Computed values

Compound  Symmetry  Case  Method  Remark  Result
ZrTaSi  P4/nmm  -  LDA  -  calculated bandgap energy 0.00 eV
Zn4SSe3  P-43m  substitutional arsenic impurity at the sulfur site (As_S), substitution level 1/4  r²SCAN+rVV10  -  calculated largest gap near EF 1.829 eV; calculated energy of the lowest unoccupied state relative to the highest occupied state 0.000 eV
Be2ZnCdSi4P8  C2  -  PET-OMat-S (machine-learned potential)  -  speed of sound (shear waves, polycrystal) 3.833 km s⁻¹; elastic-constant Debye temperature TD 476.9 K
Pd3In2As  Cmc21  (100) surface, 17.4 Å film  HSE06  -  calculated bandgap energy 0.00 eV
Ti2CN  P-1  neutral nitrogen on the carbon site (N_C) (site 1 of 2), 24-atom supercell, elemental reference states  r2SCAN  -  formation enthalpy -1.75 eV
Ti3Zn3N  Fd-3m  substitutional molybdenum impurity at the titanium site (Mo_Ti), substitution level 1/12  WC  -  density of electronic states g(E) within roughly 0.4 eV on either side of the Fermi level 0.650 states/eV per atom
Sr2UCu2S5  C2/m  (010) surface, 7.8 Å film  PBEsol  -  E_vac − E_CBM 3.76 eV
HfNbTi3C5(110)  I4mm  film thickness 4.4 Å  HSE12s  -  calculated bandgap energy 0.00 eV
ZrTe2(100)  C2/m  film thickness 9.5 Å  optB88-vdW  doubtful: it includes the strain energy of another functional's geometry  surface energy 0.54 J/m2
VSnS4  P21/c  -  r2SCAN  doubtful; without LO-TO splitting  highest-frequency Γ mode without LO–TO splitting 413 cm-1
V6CrGe  Pm-3  neutral hydrogen interstitial defect (H_i), 32-atom supercell, elemental reference states  r²SCAN-L  doubtful: it includes the strain energy of another functional's geometry  formation enthalpy -0.19 eV
TaW3S4Se4  Pmm2  neutral selenium on the sulfur site (Se_S) (next to 1 Ta and 2 W), 24 atoms/cell  r²SCAN+D3(BJ)  -  density of electronic states g(E) within roughly 0.4 eV on either side of the Fermi level 0.252 states/eV per atom
Ta2W2MoN5  P-6m2  neutral molybdenum-site vacancy (V_Mo), 40 atoms/cell  HSE06  -  density of electronic states g(E) within roughly 0.4 eV on either side of the Fermi level 0.229 states/eV per atom
Ta3Mo3C4N2  P2  -  PET-OMAD-S (machine-learned potential)  -  G_VRH 203.1 GPa; polycrystalline Young's modulus (Hill) 502.5 GPa; highest zone-center phonon frequency of the computed cell 664.7 cm-1; mixing energy relative to TaMoN2 and TaMoC2 in the Pmm2 structure -82.3 meV/atom; Poisson's ratio (Hill) 0.237; longitudinal wave velocity of the polycrystalline aggregate 7.028 km s⁻¹
HfTa2AlC2  P63/mmc  -  MS-PBEl  doubtful: it includes the strain energy of another functional's geometry  heat of formation -0.69 eV per atom
PbTi2SnO6  Amm2  Mn substituting for Ti, 1 in 8  HSE06  -  lattice constant a 3.790 Å; lattice constant b 7.551 Å; lattice parameter c 9.413 Å; average bond length at the dopant site (5 nearest neighbors) 1.869 Å; atomic volume change ΔΩ/Ω0 -1.496 %